Benchmark for NdCu2Ge2 (I4/mmm)

Lattice constant a. Measurements give 4.129 Å (CeAl2Ga2 type). Calculations give 4.09 Å with DFT-PBEsol.

Lattice constant c. Measurements give 10.216 Å (CeAl2Ga2 type). Calculations give 10.14 Å with DFT-PBEsol.